DFT results

Crystal, System, Functional, Remark, "Removal energy at the easiest site found, with any ligands taken from the surface [eV]"
"Cl-covered AlN(101̄0) at a coverage of 8.6 Cl atoms/nm², starting from the clean surface", "removal of one surface atom as AlCl3(g), lateral cell area of 0.93 nm²", r2SCAN+rVV10, "not checked against measurements; a rebuilt layer, which a real surface needn't reach; an upper bound", 3.70
"Nb(110) surface carrying 13.0 adsorbed iodine atoms per nm², with no termination before adsorption", "removal of one surface atom as NbI3(g), lateral cell area of 0.92 nm²", r2SCAN+rVV10, "not checked against measurements; a rebuilt layer, which a real surface needn't reach; an upper bound", 2.58
"O-covered TiN(100) at a coverage of 16.8 O atoms/nm², starting from the clean surface", "removal of one surface atom as Ti(g), lateral cell area of 0.71 nm²", rev-vdW-DF2//r2SCAN+rVV10, "not checked against measurements; a rebuilt layer, which a real surface needn't reach; an upper bound; the slab may be too thin", 12.88
"Au(111) surface carrying 13.7 adsorbed oxygen atoms per nm², with no termination before adsorption", "removal of one surface atom as Au(g), lateral cell area of 0.87 nm²", rev-vdW-DF2//r2SCAN+rVV10, "not checked against measurements; a rebuilt layer, which a real surface needn't reach; an upper bound", 3.94
3.3 Cl atoms nm⁻² on initially bare Si₀.₅Ge₀.₅(100) with p(2×2) buckled dimers, "removal of one surface atom as GeCl4(g), lateral cell area of 1.23 nm²", r2SCAN+rVV10, not checked against measurements; an upper bound; one random arrangement of the alloy, 6.75
"HBr/Y₂O₃(111) (bixbyite phase, coverage 3.1 nm⁻², clean starting surface)", "removal of one surface atom as YBr3(g), lateral cell area of 1.94 nm²", HSE06//r2SCAN+rVV10, "not checked against measurements; a rebuilt layer, which a real surface needn't reach; an upper bound", 6.37
"Ag(100) surface carrying 12.0 adsorbed oxygen atoms per nm², with no termination before adsorption", "removal of one surface atom as AgO(g), lateral cell area of 1.33 nm²", rev-vdW-DF2//r2SCAN+rVV10, "not checked against measurements; a rebuilt layer, which a real surface needn't reach; an upper bound", 4.18
"O-covered GaAs(110) at a coverage of 4.4 O atoms/nm², starting from the clean surface", "removal of one surface atom as AsO(g), lateral cell area of 1.35 nm²", RPBE//r2SCAN+rVV10, "not checked against measurements; a rebuilt layer, which a real surface needn't reach; an upper bound", 3.21
rearranged configuration of a-Al₂O₃ with surface OH after HF adsorption at 1.8 molecules/nm², "removal of one surface atom as H2O(g), lateral cell area of 1.11 nm²", RPBE//r2SCAN+rVV10, "not checked against measurements; a rebuilt layer, which a real surface needn't reach; an upper bound; one patch of a glass that a learned potential made", 0.47
"tetragonal SrTiO₃(001) (TiO₂ termination), clean at the outset, carrying 2.5 adsorbed HBr per nm²", "removal of one surface atom as H2O(g), lateral cell area of 1.21 nm²", RPBE//r2SCAN+rVV10, "not checked against measurements; a rebuilt layer, which a real surface needn't reach; an upper bound", 0.97
"rearranged, initially bare monoclinic HfO₂(001) surface at an adsorbed HBr coverage of 8.5 nm⁻²", "removal of one surface atom as HfBr4(g), lateral cell area of 1.05 nm²", HSE06//r2SCAN+rVV10, "not checked against measurements; a rebuilt layer, which a real surface needn't reach; an upper bound", 1.46
"HCl-dosed β-Si₃N₄(0001) with 6.0 nm⁻² OH and 6.0 nm⁻² NH, at HCl coverage 5.3 nm⁻²", "removal of one surface atom as SiCl4(g), lateral cell area of 1.50 nm²", r2SCAN+rVV10, "not checked against measurements; a rebuilt layer, which a real surface needn't reach; an upper bound; the starting surface has a lower form", 4.88
H-passivated Ge(111) (one H per top Ge atom) in which 2.4 H/nm² have been swapped for Cl, "removal of one surface atom as GeCl2(g), lateral cell area of 1.25 nm²", HSE06//r2SCAN+rVV10, not checked against measurements; an upper bound; its electronic state is in doubt, 4.61
"Ta(110) surface carrying 13.0 adsorbed oxygen atoms per nm², with no termination before adsorption", "removal of one surface atom as Ta(g), lateral cell area of 0.92 nm²", rev-vdW-DF2//r2SCAN+rVV10, not checked against measurements; an upper bound, 8.28
"initially bare NbN(100) after substitution of 1.3 N per nm², each by 3 Cl", "removal of one surface atom as NbCl(g), lateral cell area of 0.78 nm²", r2SCAN+rVV10, not checked against measurements; an upper bound, 7.94
"Br-covered InP(110) at a coverage of 8.2 Br atoms/nm², starting from the clean surface", "removal of one surface atom as InBr3(g), lateral cell area of 1.47 nm²", HSE06//r2SCAN+rVV10, "not checked against measurements; a rebuilt layer, which a real surface needn't reach; an upper bound", 2.58